| Compound | Case | Method | Remark | Result |
|---|---|---|---|---|
| Si(110) at 1 ML H coverage (one H on every top-layer Si) | GeCl4 adsorbed, 1.25 nm² surface unit cell | transition-state theory on optB88-vdW//r²SCAN+rVV10 | not checked against measurements | log10 of the rate constant of molecular desorption in s⁻¹ (150 °C) 11.9; log10 of the rate constant of molecular desorption in s⁻¹ (250 °C) 12.6 |
| methylated amorphous SiO2 (a model of SiOCH), with 2.8 Si-CH3 and 1.4 OH per nm², carrying the product of O-H* + Mo(PhEt)2 → O-Mo(PhEt)(PhEt·H)* | H2 adsorbed, 1.45 nm² cell | transition-state theory on rev-vdW-DF2//r²SCAN+rVV10 | not checked against measurements; one patch of a glass that a learned potential made; the precursor's own reaction is doubtful; the slab may have a lower form | log10 of the rate constant of molecular desorption in s⁻¹ (350 °C) 13.0; log10 of the rate constant of molecular desorption in s⁻¹ (450 °C) 13.0 |
| bare Ru(0001) slab | dicarbonyl(cyclopentadienyl)cobalt adsorbed on a full inhibitor layer of acetic acid (bound by AcOH → C2H3O2* + ½ H2; 7.6 per nm²), 1.57 nm² surface unit cell | transition-state theory on optB88-vdW//r²SCAN+rVV10 | not checked against measurements; with estimated vibrations | log10 of the rate constant of molecular desorption in s⁻¹ (150 °C) 11.8; log10 of the rate constant of molecular desorption in s⁻¹ (250 °C) 12.8 |
| bare TiN(100) | tricarbonyl(trimethylenemethane)ruthenium adsorbed on a full inhibitor layer of diethyl disulfide (bound by Et2S2 → 2 C2H5S*; 2.8 per nm²), 1.78 nm² cell | transition-state theory on optB88-vdW//r²SCAN+rVV10 | not checked against measurements; its electronic state is in doubt; with estimated vibrations | log10 of the rate constant of molecular desorption in s⁻¹ (150 °C) 11.6; log10 of the rate constant of molecular desorption in s⁻¹ (250 °C) 12.8 |
| bare Cu(111) slab | dicarbonyl(cyclopentadienyl)cobalt adsorbed on a full inhibitor layer of aniline (bound by aniline → C6H6N* + ½ H2; 5.4 per nm²), 1.48 nm² surface unit cell | transition-state theory on optB88-vdW//r²SCAN+rVV10 | not checked against measurements; with estimated vibrations | log10 of the rate constant of molecular desorption in s⁻¹ (150 °C) 12.2 |
| bare W(110) | HfCl4 adsorbed on a full inhibitor layer of CF3C2H4SH (bound by CF3C2H4SH → C3H4SF3* + ½ H2; 6.1 per nm²), less one molecule per cell,, 1.48 nm² cell | transition-state theory on optB88-vdW//r²SCAN+rVV10 | not checked against measurements; the reference layer relaxed to a lower form; with estimated vibrations | log10 of the rate constant of molecular desorption in s⁻¹ (150 °C) 11.7; log10 of the rate constant of molecular desorption in s⁻¹ (250 °C) 12.7 |
| amorphous HfO2 with adsorbed O-MoH(C5H5)2* (OH density 6.7 per nm²) from the reaction of molybdenocene dihydride with O-H* that releases H2 | H2 adsorbed, 1.19 nm² surface unit cell | transition-state theory on optB88-vdW//r²SCAN+rVV10 | not checked against measurements; one patch of a glass that a learned potential made; the reference surface relaxed to a lower form | log10 of the rate constant of molecular desorption in s⁻¹ (150 °C) 12.7; log10 of the rate constant of molecular desorption in s⁻¹ (250 °C) 12.8; log10 of the rate constant of molecular desorption in s⁻¹ (350 °C) 12.9; log10 of the rate constant of molecular desorption in s⁻¹ (450 °C) 12.9 |
| β-Si3N4(0001) slab with surface densities of 6.0 nm⁻² for Cl and 6.0 nm⁻² for NH | (cyclopentadienyl)tris(dimethylamido)hafnium adsorbed, 1.50 nm² surface unit cell | transition-state theory on r²SCAN+rVV10 | not checked against measurements | log10 of the rate constant of molecular desorption in s⁻¹ (150 °C) 12.7 |